formula & symmetry & theory & result \\
\hline
Sc$_2$Ni & Pnma, No. 62 & r2SCAN & Fermi-level DOS projected onto Sc 3d orbitals (per eV per Sc atom) 1.05; Fermi-level DOS projected onto Ni 3d orbitals (per eV per Ni atom) 0.31 \\
Mg$_2$RhIn & P6$_3$/mmc, No. 194 & r2SCAN & Fermi-level DOS projected onto Rh 4d orbitals (per eV per Rh atom) 0.63; Fermi-level DOS projected onto In 5s orbitals (per eV per In atom) 0.078; Fermi-level DOS projected onto In 5p orbitals (per eV per In atom) 0.87 \\
TaNb$_2$Te$_6$ & C2/m, No. 12 & r²SCAN+rVV10 & Fermi-level DOS projected onto Ta 5d orbitals (per eV per Ta atom) 0.56; Fermi-level DOS projected onto Nb 4d orbitals (per eV per Nb atom) 1.22; Fermi-level DOS projected onto Te 5s orbitals (per eV per Te atom) 0.011; Fermi-level DOS projected onto Te 5p orbitals (per eV per Te atom) 0.22 \\
Mo2Ni5Pt5 & C2/m & r2SCAN & Fermi-level DOS projected onto Mo 4d orbitals (per eV per Mo atom) 1.14; Fermi-level DOS projected onto Ni 3d orbitals (per eV per Ni atom) 0.93; Fermi-level DOS projected onto Pt 5d orbitals (per eV per Pt atom) 0.48 \\
Hf2ZrTiN & P4/mmm & r2SCAN & Fermi-level DOS projected onto Hf 5d orbitals (per eV per Hf atom) 0.76; Fermi-level DOS projected onto Zr 4d orbitals (per eV per Zr atom) 1.62; Fermi-level DOS projected onto Ti 3d orbitals (per eV per Ti atom) 0.94; Fermi-level DOS projected onto N 2p orbitals (per eV per N atom) 0.035 \\
Li$_2$IrO$_4$ & C2/m, No. 12 & r2SCAN & Fermi-level DOS projected onto Ir 5d orbitals (per eV per Ir atom) 0.61; Fermi-level DOS projected onto O 2p orbitals (per eV per O atom) 0.20 \\
YMnSiN & P4/nmm, No. 129 & r2SCAN & Fermi-level DOS projected onto Y 4d orbitals (per eV per Y atom) 0.27; Fermi-level DOS projected onto Mn 3d orbitals (per eV per Mn atom) 0.95; Fermi-level DOS projected onto Si 3p orbitals (per eV per Si atom) 0.24; Fermi-level DOS projected onto N 2p orbitals (per eV per N atom) 0.11 \\
CaPdSn$_2$ & P2$_1$/m, No. 11 & r2SCAN & Fermi-level DOS projected onto Ca 3d orbitals (per eV per Ca atom) 0.29; Fermi-level DOS projected onto Pd 4d orbitals (per eV per Pd atom) 0.23; Fermi-level DOS projected onto Sn 5s orbitals (per eV per Sn atom) 0.046; Fermi-level DOS projected onto Sn 5p orbitals (per eV per Sn atom) 0.42 \\